Computed values

| compound | system | theory | remark | result |
|---|---|---|---|---|
| c-C(CH3)(Si)CHCHCHCH adsorbed on HfSi(210) with Si termination (cell axes b < c < a) | - | rev-vdW-DF2 | this method missed its lab check; some starts fell apart, so it may be short-lived | formation energy referenced to gas-phase CH4, SiH4 and H2 5.70 eV |
| HCO adsorbed on Al-terminated D023-ZrAl3(110) | - | optB88-vdW//rev-vdW-DF2 | the same calculation in rev-vdW-DF2 missed its lab check | formation energy referenced to gas-phase CH4, H2O and H2 1.01 eV |
| interstitial O atom close to the interface between Al2O3 and 4H-SiC(0001) | 5.2 Å into the amorphous Al2O3 from interface 2, the C face, (000-1), of 4H-SiC against Al2O3, bonded to 2 Al at charge 0, bonded to 3 Al at charge -2, Fermi level at the VBM of 4H-SiC, against O2 molecules | HSE | one site in one model; the defect moves or rebonds away from this site; not checked against measurements | E_form(q = 0) 0.53 eV |
| CH3CNCH3* on Al/Cu-terminated η2-CuAl(001), Miller indices in the b < c < a setting | - | rev-vdW-DF2 | this method missed its lab check | formation energy referenced to gas-phase CH4, NH3 and H2 2.00 eV |
| Cl at an interstitial site in amorphous In-Zn oxide (In:Zn = 1:1 at. ratio) | where at net charge -1 it sits as a chloride ion forming 2.36 Å, 2.51 Å and 2.69 Å Cl–Zn bonds, electron chemical potential at the CBM, referred to (1/2)Cl2 | HISS | a learned potential made the glass; not checked against measurements; one site in one model | E_form, charge state -1 -1.13 eV |
| BH2 on Cl-precovered Ir(111) (7.8 Cl/nm²) | 1.03 nm² of surface per periodic cell | rev-vdW-DF2 | this method missed its lab check on clean surfaces; the layer rearranges into a higher form than its reference, and a lower one may exist; an adsorbed state may be short-lived; the search may have missed a lower arrangement of the layer | formation energy with BH3(g) and H2(g) as reference states -1.55 eV; ΔE_ads relative to the clean surface (positive = weaker adsorption) 0.73 eV |
| CH2CHCH adsorbed on Al/Cu-terminated θ-CuAl2(101) | - | r²SCAN+rVV10//rev-vdW-DF2 | the same calculation in rev-vdW-DF2 missed its lab check | formation energy with CH4(g) and H2(g) as reference states 3.42 eV |
| CH3C(CH2)(CH3)N on Si-precovered (14.8 nm⁻²), Si-terminated Mo3Si(110) | 1.35 nm² of surface per periodic cell | RPBE//rev-vdW-DF2 | the same calculation in rev-vdW-DF2 missed its lab check on clean surfaces; the surface itself rearranges; an adsorbed state may be short-lived; the layer has a lower arrangement that the search missed | formation energy referenced to gas-phase CH4, NH3 and H2 3.97 eV; ΔE_ads relative to the clean surface (positive = weaker adsorption) -0.02 eV |
| SiHI2_ad on the NiSi(111) facet terminated by both Ni and Si and already bearing I adatoms at an areal density of 5.2 nm⁻² | 1.16 nm² of surface per periodic cell | rev-vdW-DF2 | this method missed its lab check on clean surfaces; the layer rearranges into a higher form than its reference, and a lower one may exist; an adsorbed state may be short-lived | formation energy referenced to gas-phase HI, SiH4 and H2 -1.59 eV; ΔE_ads relative to the clean surface (positive = weaker adsorption) 1.20 eV |
| C_Al defect near the interface between amorphous Al2O3 and the amorphous InGaZnO4 beneath it | 0.1 Å into the amorphous Al2O3 from interface 2, at a site bonded to 4 O, Fermi level at the VBM of amorphous InGaZnO4, against graphite and fcc Al | HSE | one site in one model; includes a wider rearrangement of the stack; not converged with the cell's size; a hybrid's energy for a metal is a doubtful reference; not checked against measurements | E_form(q = +1) 2.74 eV |
| SiHI2 adsorbed on Co/Si-terminated CoSi(100) precovered with 5.1 I per nm² | 1.17 nm² cell | optB88-vdW//rev-vdW-DF2 | the same calculation in rev-vdW-DF2 missed its lab check on clean surfaces; the layer rearranges into a higher form than its reference, and a lower one may exist; the search may have missed a lower arrangement of the layer | formation energy referenced to gas-phase HI, SiH4 and H2 -1.42 eV; ΔE_ads relative to the clean surface (positive = weaker adsorption) 2.24 eV |
| H interstitial defect near the Al2SiO5–GaN(0001) interface | 5.0 Å into amorphous Al2SiO5 from interface 1 (Ga face, (0001), of GaN against Al2SiO5), bonded to 1 O at charge +1 and to 1 Si at charge -1, E_F at the GaN VBM, vs. H2 molecules | HISS | one site in one model; the H stays a proton, with its electrons on the stack's own atoms; not checked against measurements | E_form(q = 0) 2.24 eV |
| indium substituting for silicon near the interface of amorphous SiO2 on amorphous InGaZnO4, model 2 | 5.7 Å into the amorphous SiO2 from interface 1, at a site bonded to 4 O, Fermi level at the VBM of amorphous InGaZnO4, against tetragonal In and Si | r²SCAN | one site in one model; not checked against measurements | E_form(q = +1) 7.87 eV; E_form(q = -1) 6.68 eV |
| Zn_Hf defect near the interface between amorphous HfO2 and the amorphous InGaZn4O7 beneath it | in a-HfO2 at 1.9 Å from interface 2, site with 8 bonds to O, E_F set at the a-InGaZn4O7 valence-band edge, against hcp Zn and hcp Hf phases | HISS | one site in one model; not converged with the cell's size; a hybrid's energy for a metal is a doubtful reference; not checked against measurements | E_form(q = 0) 9.01 eV |
| interstitial O in amorphous In-Zn oxide (In:Zn = 2:1) | at a site where it rests at charge 0 as a peroxide ion, with O bonded to In at 2.11 Å, In at 2.23 Å, and O bonded to Zn at 1.97 Å, In at 2.20 Å, Fermi level at the conduction band minimum, against ½O2 | DD-PBE0 | a learned potential made the glass; not checked against measurements, and a related check on crystals missed; one site in one model; includes a lasting rearrangement of the glass | E_form, charge state -2 -1.36 eV |
| SiH2Cl on δ-Ni2Si(100) in the b < a < c setting, Ni-terminated, precovered with Cl (5.7 nm⁻²) | 1.05 nm² of surface per periodic cell | r²SCAN+rVV10//rev-vdW-DF2 | the same calculation in rev-vdW-DF2 missed its lab check on clean surfaces | formation energy referenced to gas-phase SiH4, HCl and H2 -2.40 eV; ΔE_ads relative to the clean surface (positive = weaker adsorption) 0.66 eV |
| hydrogen adatom on Si-terminated PtSi(011) (lattice axes b < a < c) bearing 7.6 preadsorbed F atoms per square nanometre | 1.58 nm² of surface per periodic cell | r²SCAN+rVV10//rev-vdW-DF2 | the same calculation in rev-vdW-DF2 missed its lab check on clean surfaces; the surface itself rearranges; the layer rearranges into a lower form than its reference; an adsorbed state may be short-lived; the layer has a lower arrangement that the search missed; may include a further rebuilding of the surface | formation energy referenced to gas-phase H2 -0.07 eV; ΔE_ads relative to the clean surface (positive = weaker adsorption) 0.74 eV |
| SiHI2 adsorbed on Si-terminated IrSi(011) (axes b < a < c) precovered with 2.5 CH2CHCH2 per nm² | 1.57 nm² cell | optB88-vdW//rev-vdW-DF2 | the same calculation in rev-vdW-DF2 missed its lab check on clean surfaces; the layer rearranges into a higher form than its reference, and a lower one may exist | formation energy referenced to gas-phase HI, SiH4 and H2 -3.06 eV |
| H interstitial defect near the Si3N4–GaN(1-100) interface | 2.2 Å into the GaN from interface 2, bonded to 1 N at charge +1, bonded to 3 Ga at charge -1, Fermi level at the VBM of GaN, against H2 molecules | HSE | one site in one model; its rebonding leaves an atom further out short of a bond; not checked against measurements | E_form(q = +1) -1.24 eV |
| Ge vacancy defect near the (001) Ge/HfO2 interface | 7.5 Å from interface 1 into the Ge, upper (001) Ge face in contact with HfO2, 4×Ge bonds at the site, E_F at Ge valence-band top, chemical potential from Ge | HSE | one site in one model; includes a wider rearrangement of the stack; not checked against measurements | E_form(q = +1) 3.34 eV |
| interstitial N atom in the vicinity of the SiO2/Si3N4 interface | 1.2 Å inside a-SiO2 from interface 1, coordinated by 1 N (q = +3) or 3 Si (q = -3), E_F = E_V of a-Si3N4, N2 molecule reference | HSE | one site in one model; the defect moves or rebonds away from this site; not checked against measurements | E_form(q = 0) 2.83 eV |
| O interstitial near the amorphous ZrO2/amorphous Al2O3 interface | 5.1 Å inside a-Al2O3 from interface 2, coordinated by 2 O (q = +2) or 3 Al (q = -2), E_F = E_V of a-ZrO2, O2 molecule reference | HISS | one site in one model; its depth differs with its charge; not checked against measurements | E_form(q = +2) -2.06 eV; E_form(q = +1) -0.41 eV |
| HfH(NH2)F* on Hf/N-terminated HfN(100) | - | optB88-vdW//rev-vdW-DF2 | the same calculation in rev-vdW-DF2 missed its lab check | E_f (vs. Hf(s), HF(g), NH3(g), H2(g)) -4.29 eV |
| CCHCHCHCHC on the (111) surface of platinum | - | optB88-vdW//rev-vdW-DF2 | the same calculation in rev-vdW-DF2 missed its lab check | formation energy with CH4(g) and H2(g) as reference states 6.10 eV |
| interstitial O near the interfaces of HfO2 on an interfacial SiO2 layer on Si(001) | 0.8 Å into the Si from interface 1, the upper (001) face of Si against SiO2, bonded to 2 Si at charge 0, bonded to 2 Si at charge -2, Fermi level at the VBM of Si, against O2 molecules | HSE | one site in one model; the defect moves or rebonds away from this site; not converged with the cell's size; its depth differs with its charge; not checked against measurements | E_form(q = -2) -1.73 eV |
| Al(N(CH3)2) adsorbed on Al/Co-terminated CoAl(110) precovered with 14.3 Al per nm² | 0.91 nm² of surface per periodic cell | optB88-vdW//rev-vdW-DF2 | the same calculation in rev-vdW-DF2 missed its lab check on clean surfaces | E_f (vs. Al(s), CH4(g), NH3(g), H2(g)) 0.50 eV; ΔE_ads relative to the clean surface (positive = weaker adsorption) 0.64 eV |
| Ni(CH3CH(CH2)CH3)(tmeda)Cl adsorbed on Al-terminated Ni2Al3(10-11) | tmeda: tetramethylethylenediamine | r²SCAN+rVV10//rev-vdW-DF2 | the same calculation in rev-vdW-DF2 missed its lab check; may include the slab's own magnetism; some starts fell apart, so it may be short-lived | E_form (ref. Ni(s), CH4(g), NH3(g), HCl(g), H2(g)) 7.39 eV |
| SiCH3* on Si-terminated Mo5Si3(110) | - | optB88-vdW//rev-vdW-DF2 | the same calculation in rev-vdW-DF2 missed its lab check | formation energy referenced to gas-phase CH4, SiH4 and H2 -0.37 eV |
| interstitial H in amorphous In-Nb oxide (In:Nb = 5:1) | mean over sites, Fermi level at the conduction band minimum, against ½H2 | HSE06 (relaxed in HSE06) | a learned potential made the glass; not checked against measurements; single trapped electrons weren't searched, and may be lower in hybrids | E_form, charge state +1 -0.60 eV; q = -1 formation energy (hydride-only data for q = -1) 0.94 eV |
| Ru(dmbd)(CO) adsorbed on Al/Ru-terminated RuAl(110) | dmbd: 2,3-dimethylbutadiene | rev-vdW-DF2 | this method missed its lab check | E_f (vs. Ru(s), CH4(g), H2O(g), H2(g)) 5.52 eV |
| NH2NH on acac-precovered Mo(110) (2.3 acac/nm²) | 1.75 nm² cell, acac: acetylacetonate | optB88-vdW//rev-vdW-DF2 | the same calculation in rev-vdW-DF2 missed its lab check on clean surfaces; the layer has a lower arrangement that the search missed | formation energy with NH3(g) and H2(g) as reference states 0.10 eV |
| a Ga vacancy near the interface of Al2O3 on As-terminated In0.5Ga0.5As(001) | 5.4 Å into the In0.5Ga0.5As from interface 2, the lower As-terminated (001) face of In0.5Ga0.5As against Al2O3, at a site bonded to 4 As, Fermi level at the VBM of In0.5Ga0.5As, against α-Ga | HSE | one site in one model; the defect moves or rebonds away from this site; includes a wider rearrangement of the stack; a hybrid's energy for a metal is a doubtful reference; not checked against measurements | E_form(q = 0) 3.00 eV; E_form(q = -1) 3.27 eV |